DFT results

Formula & Symmetry & Case & Method & Remark & Result \\
\hline
ordered Mg$_{0.25}$Cd$_{0.5}$Zn$_{0.25}$O & #8 & -2.25% uniaxial deformation along [100] & DFT (PBEsol) & - & longest Mg–neighbour distance in the first coordination sphere 2.042 angstrom; average lateral strain 0.924 % \\
zirconia & #29 & (001) biaxial strain, ε = -1% & DFT-LDA & - & harmonic mean of the directional hole effective masses 2.027 m₀ \\
AuCuNiZn & #216 & at the lattice parameters of PdNiAuZn & r2SCAN meta-GGA & - & near-Fermi-level density of states (DOS, window half-width ≈ 0.2 eV) 0.446 states/eV per atom; average Fermi velocity 7.558 10⁵ m/s; largest atomic spin magnetic moment 0.000 μB \\
MoO$_5$Zr & #6 & (010) biaxial strain, ε = -1% & DFT (PBEsol) & doubtful & electron effective mass m* 0.89 m₀ \\
KAgBr2 & P-3m1 & -1.5% biaxial strain in the (0001) plane & CHGNet 0.3.0 (machine-learned potential) & - & mean atomic volume 29.7 Å³ per atom \\
defect chalcopyrite Al$_2$HgTe$_4$ & - & - & LAK & - & calculated energy gap 1.63 eV \\
A15 Cr$_3$Ge & - & - & r2SCAN meta-GGA & - & near-Fermi-level density of states (DOS, window half-width ≈ 0.2 eV) 0.713 states/eV per atom \\
ordered Si$_{0.5}$Ge$_{0.5}$ & #194 & - & SevenNet-l3i5 (machine-learned potential) & - & Voigt–Reuss–Hill shear modulus 22.37 GPa; Young's modulus (Voigt–Reuss–Hill average) 61.85 GPa; energy difference ΔE with respect to the Cm phase 253.5 meV/atom \\
tin dioxide & #152 & (10$\bar{1}$0) biaxial strain, ε = +0.5% & DFT (PBE) & - & strain energy 0.069 meV/atom; average in-plane stress (σ$_{xx}$ + σ$_{yy}$)/2 (tensile > 0) 0.155 GPa \\
Y3CdAlS7 & P63 & +1.5% biaxial strain in the (0001) plane, other dimensions held & DFT (PBEsol) & - & electron effective mass m* 0.56 m₀ \\
In$_8$SSe$_6$W & #156 & at p = 1 GPa & rVV10 & - & near-Fermi-level density of states (DOS, window half-width ≈ 0.4 eV) 0.320 states/eV per atom \\
MnPbS$_2$ & #12 & - & DFT (PBEsol) & doubtful: it includes the strain energy of another functional's geometry & heat of formation -0.43 eV per atom \\
MoO$_6$Tl$_2$ & #162 & at the lattice parameters of In$_2$MoO$_6$ & HSE06@PBE & - & calculated minimum direct band gap 3.269 eV \\
Na2SnWO6 & R-3 & +1.5% biaxial strain in the (0001) plane & HSE06@PBE & - & calculated minimum direct band gap 4.743 eV \\
NaLaSn2O6 & Fm-3m & - & r2SCAN meta-GGA & - & density 6.275 g/cc; avg. NN distance r$_{NN}$ 2.183 angstrom; lattice constant a 8.064 angstrom; average Sn-site bond length (6 nearest neighbors) 2.016 angstrom \\
Zn$_4$SiIBr$_3$ & P$\bar{4}$3m & - & PET-OMat-S (machine-learned potential) & - & mean atomic volume 30.1 Å³ per atom \\
AgInO$_6$Ti$_2$ & #121 & - & r2SCAN meta-GGA & - & lattice constant a 5.364 angstrom; c-axis lattice parameter 7.712 angstrom; density 6.202 g/cc; avg. NN distance r$_{NN}$ 2.037 angstrom \\
Os$_2$Zr & #194 & - & LDA (VWN) & - & near-Fermi-level density of states (DOS, window half-width ≈ 0.4 eV) 0.910 states/eV per atom \\
PtNiGeSi & Pm & +1% biaxial strain in the (100) plane & DFT (PBEsol) & - & near-Fermi-level density of states (DOS, window half-width ≈ 0.2 eV) 0.266 states/eV per atom; average in-plane stress (σ$_{xx}$ + σ$_{yy}$)/2 (tensile > 0) 2.446 GPa \\
Cr3Si & Fm-3m & +3% biaxial strain in the (110) plane, other dimensions held & revPBE & doubtful & near-Fermi-level density of states (DOS, window half-width ≈ 0.2 eV) 0.651 states/eV per atom; average Fermi velocity 2.337 10⁵ m/s; spin polarization near E$_F$ -79.46 %; largest atomic spin magnetic moment 1.536 μB \\
hexagonal indium nitride & - & +1.5% uniaxial deformation along [0001] & PET-OMat-S (machine-learned potential) & - & wavenumber of the lowest-lying optical phonon at the Brillouin zone centre (negative if imaginary) 85.15 1/cm \\
MnNi2 & P-3m1 & - & DFT (PBE) & - & elastic modulus C$_{13}$ 132.0 GPa; elastic modulus C$_{33}$ 450.1 GPa; elastic modulus C$_{44}$ 101.0 GPa; polycrystalline Poisson's ratio ν (Hill average) 0.312; isotropic aggregate V$_P$ 6.594 km/s; isotropic aggregate V$_S$ 3.445 km/s \\
Co$_3$Fe$_4$Ni & #65 & - & DFT (PBE) & - & magnetic moment per atom 2.07 μ_B/atom \\
Se$_4$TaW & #187 & -1.5% uniaxial deformation along [11$\bar{2}$0] & PBE+D3(BJ) & - & mean atomic volume 20.3 Å³ per atom \\